Calculated properties

Formula; Symmetry; Functional; Bulk modulus K [GPa]
MoW3Se7Te; P3m1, No. 156; rVV10; 50